First-principles data

The reaction HfCp2Me2 → Hf(C5H5)2Me* + Me* (HfCp2Me2 = bis(cyclopentadienyl)dimethylhafnium) at a full inhibitor layer of acetylacetone (enol) (bound by Hacac → C5H7O2* + ½ H2; 2.7 per nm²) on bare W(110) (1.48 nm² cell, gas at 10 Pa) was studied in transition-state theory on optB88-vdW//r2SCAN+rVV10 (remark: not checked against measurements; from a constrained structure, not a true saddle; the inhibitors move aside, over an unknown barrier; with estimated vibrations), where its log10 of the rate constant of the reaction from the adsorbed state in s⁻¹ (250 °C) equals -11.5.
The reaction [C4H9S]* + Hf(MeCp)2Me(OMe) → Me* + [C4H9S]Hf(MeCp)2(OMe) (Hf(MeCp)2Me(OMe) = methoxo(methyl)bis(methylcyclopentadienyl)hafnium) at a full inhibitor layer of butanethiol (bound by BuSH → C4H9S* + ½ H2; 5.7 per nm²) on Ru (0001), bare (supercell area 1.57 nm², p_gas = 10 Pa) was studied in transition-state theory on optB88-vdW//r2SCAN+rVV10 (remark: not checked against measurements; an inhibitor lifts off the surface, over an unknown barrier; from a constrained structure, not a true saddle; with estimated vibrations), where its log10 of the rate constant of the reaction from the adsorbed state in s⁻¹ (250 °C) equals -53.6.
The reaction O-[C3H9Si]* + Mo(NMe2)4 → O-Mo(NMe2)3* + [C3H9Si]NMe2 (Mo(NMe2)4 = tetrakis(dimethylamido)molybdenum) at a full inhibitor layer of (dimethylamino)trimethylsilane (bound by SiMe3(NMe2) + H* → SiC3H9* + C2H7N; 2.8 per nm²) on amorphous SiO2 with 4.1 OH per nm² (1.45 nm² cell, gas at 10 Pa) was studied in transition-state theory on ωB97M-V//r2SCAN+rVV10 (remark: not checked against measurements; one patch of a glass that a learned potential made; the slab has a lower form; with estimated vibrations), where its log10 of the rate constant of the reaction from the adsorbed state in s⁻¹ (250 °C) equals -14.9.
The reaction [C4H9S]* + Hf(NMe2)4 → NMe2* + [C4H9S]Hf(NMe2)3 (Hf(NMe2)4 = tetrakis(dimethylamido)hafnium) at a full inhibitor layer of butanethiol (bound by BuSH → C4H9S* + ½ H2; 5.9 per nm²), less one molecule per cell, on Mo (110), bare (supercell area 1.54 nm², p_gas = 10 Pa) was studied in transition-state theory on optB88-vdW//r2SCAN+rVV10 (remark: not checked against measurements; from a constrained structure, not a true saddle; with estimated vibrations), where its log10 of the rate constant of the reaction from the adsorbed state in s⁻¹ (250 °C) equals -40.1.
The reaction Ru(tmm)(CO)3 → Ru(tmm)(CO)2* + CO (Ru(tmm)(CO)3 = tricarbonyl(trimethylenemethane)ruthenium) at a full inhibitor layer of bis(dimethylamino)dimethylsilane (bound by SiMe2(NMe2)2 + H* → SiC4H12N* + C2H7N; 3.1 per nm²), less one molecule per cell, on a-Ta2O5 (4.7 OH/nm²) (supercell area 1.27 nm², p_gas = 10 Pa) was studied in transition-state theory on rev-vdW-DF2//r2SCAN+rVV10 (remark: not checked against measurements; one patch of a glass that a learned potential made; other bonds change too; the slab has a lower form; with estimated vibrations), where its log10 of the rate constant of the reaction from the adsorbed state in s⁻¹ (250 °C) equals -4.9.
Within transition-state theory on optB88-vdW//r2SCAN+rVV10, the reaction Hf(OiPr)4 → Hf(OiPr)3* + OiPr* (Hf(OiPr)4 = tetraisopropoxohafnium) on amorphous MoO3 with 4.1 OH per nm² (a model of molybdenum's native oxide) (1.46 nm² cell, gas at 10 Pa) (remark: r2SCAN+rVV10 missed its lab check on sticking probabilities; from a constrained structure, not a true saddle; includes a rearrangement of the surface; one patch of a glass that a learned potential made; with estimated vibrations) is found to have a log10 of the rate constant of the reaction from the adsorbed state in s⁻¹ (250 °C) of 9.3.
Within transition-state theory on optB88-vdW//r2SCAN+rVV10, the reaction AlMe2(OiPr) → AlMe(OiPr)* + Me* (AlMe2(OiPr) = isopropoxodimethylaluminium) on a-HfO2 (6.7 OH/nm²) (supercell area 1.19 nm², p_gas = 10 Pa) (remark: r2SCAN+rVV10 missed its lab check on sticking probabilities; includes a rearrangement of the surface; one patch of a glass that a learned potential made; with estimated vibrations) is found to have a log10 of the rate constant of the reaction from the adsorbed state in s⁻¹ (250 °C) of 4.7.
The reaction MoCl5 → MoCl4* + Cl* at a full inhibitor layer of benzotriazole (bound by benzotriazole + OH* → C6H4N3* + H2O; 3.6 per nm²) on a-Al2O3 (7.2 OH/nm²) (supercell area 1.11 nm², p_gas = 10 Pa) was studied in transition-state theory on optB88-vdW//r2SCAN+rVV10 (remark: not checked against measurements; a structure isn't fully relaxed; from a constrained structure, not a true saddle; one patch of a glass that a learned potential made; the slab has a lower form; the top may be a constrained point on the way into the layer; with estimated vibrations), where its log10 of the rate constant of the reaction from the adsorbed state in s⁻¹ (400 °C) equals -17.1.
Within transition-state theory on rev-vdW-DF2//r2SCAN+rVV10, the reaction Ru(EtCp)2 → Ru(EtCp)* + EtCp* (Ru(EtCp)2 = bis(ethylcyclopentadienyl)ruthenium) on Cu (111), bare (supercell area 0.88 nm², p_gas = 10 Pa) (remark: this method missed its lab check on sticking probabilities; from a constrained structure, not a true saddle; with estimated vibrations) is found to have a log10 of the rate constant of the reaction from the adsorbed state in s⁻¹ (250 °C) of 4.0.
Within transition-state theory on optB88-vdW//r2SCAN+rVV10, the reaction N-H* + Hf(MeCp)2Me(OMe) → N-Hf(MeCp)2Me* + MeOH (Hf(MeCp)2Me(OMe) = methoxo(methyl)bis(methylcyclopentadienyl)hafnium) at a full inhibitor layer of acetylacetone (enol) (bound by Hacac + NH2* → C5H7O2* + NH3; 3.4 per nm²), less one molecule per cell, on amorphous Si3N4 with 4.3 NH2 and 4.3 NH per nm² (1.16 nm² cell, gas at 10 Pa) (remark: not checked against measurements; a higher saddle may lie on the way; a spectator ligand has slipped on or left its metal; its edge-sharing tetrahedra may be unusually reactive; one patch of a glass that a learned potential made; the slab has a lower form; with estimated vibrations) is found to have a log10 of the rate constant of the reaction from the adsorbed state in s⁻¹ (250 °C) of -22.1.
The reaction [C4H10O3P]* + Mo(PhEt)2 → [C4H10O3P]Mo(PhEt)* + PhEt (Mo(PhEt)2 = bis(ethylbenzene)molybdenum) at a full inhibitor layer of butylphosphonic acid (bound by BuPO3H2 → PC4H10O3* + ½ H2; 5.6 per nm²), less one molecule per cell, on clean TiN(100) surface (supercell area 1.78 nm², p_gas = 10 Pa) was studied in transition-state theory on rev-vdW-DF2//r2SCAN+rVV10 (remark: not checked against measurements; from a constrained structure, not a true saddle; its electronic state is in doubt; with estimated vibrations), where its log10 of the rate constant of the reaction from the adsorbed state in s⁻¹ (250 °C) equals -41.8.
The reaction Hacac → C5H8O2* (in which the surface's Si-Si bond parts; Hacac = acetylacetone (enol)) on Si(100)-2×1:H, with a single H on every dimer atom (supercell area 1.18 nm², p_gas = 10 Pa) was studied in transition-state theory on rev-vdW-DF2//r2SCAN+rVV10 (remark: this method missed its lab check on sticking probabilities; with estimated vibrations), where its log10 of the rate constant of the reaction from the adsorbed state in s⁻¹ (250 °C) equals -1.3.
Within transition-state theory on optB88-vdW//r2SCAN+rVV10, the reaction N-H* + Si3H8 → N-SiH(SiH3)2* + H2 on amorphous Si2N2O substrate exposing 1.7 NH2, 3.4 OH and 3.4 NH sites per square nanometer (supercell area 1.18 nm², p_gas = 10 Pa) (remark: r2SCAN+rVV10 missed its lab check on sticking probabilities; its edge-sharing tetrahedra may be unusually reactive; one patch of a glass that a learned potential made; the slab has a lower form; with estimated vibrations) is found to have a log10 of the rate constant of the reaction from the adsorbed state in s⁻¹ (250 °C) of -3.9.
Within transition-state theory on rev-vdW-DF2//r2SCAN+rVV10, the reaction RuCp2 → C10H9Ru* + H* (by C-H scission; RuCp2 = bis(cyclopentadienyl)ruthenium) on amorphous WO3 with 4.1 OH/nm² (model of the native oxide on W) (supercell area 1.46 nm², p_gas = 10 Pa) (remark: this method missed its lab check on sticking probabilities; one patch of a glass that a learned potential made; with estimated vibrations) is found to have a log10 of the rate constant of the reaction from the adsorbed state in s⁻¹ (250 °C) of -0.9.